We ran DFT (PBEsol) on the band of the antisymmetric Si-O stretch of O bonded to two Si (the higher in wavenumber of 2 such; one mode per cell) at the reacting site after the step O-H* + O-SiH3* → (O)2SiH2* + H2 (earlier: SiH3(NiPr2) binds at O-H and loses NiPr2 as HNiPr2) on amorphous SiO2 with 4.1 OH/nm² (1.5 nm² cell) (remark: not checked against measurements; one small patch, and a learned potential made the glass; the product may have lower forms) and found that its IR band intensity per simulation cell (electric field along the surface normal) is 160 km/mol. We ran r2SCAN+rVV10 on the band of the rock of NH2 bonded to Si (one mode per cell) at the reacting site after the step NH3(g) → NH2* + H* (at the two atoms of one dimer (bare Si and bare Si)) on clean Si(001)-2×1 (2.4 nm² cell) (remark: not checked against measurements; this method's intensities are noisy on Si and Ge, and weak ones by twofold or more; the product may have lower forms) and found that its IR band intensity per simulation cell (electric field along the surface normal) is 0.4 km/mol. We ran DFT (PBEsol) on the band of the rock of CH3 bonded to N (the 2nd highest in wavenumber of 4 such; one mode per cell) at the reacting site after the step N-H* + SiMe3(NMe2) → N-SiMe2(NMe2)* + CH4 on β-Si3N4(0001) with 6.0 NH2 and 6.0 NH per nm² (1.5 nm² cell) (remark: not checked against measurements; the product may have lower forms) and found that its IR band intensity per simulation cell (electric field along the surface normal) is 0.9 km/mol.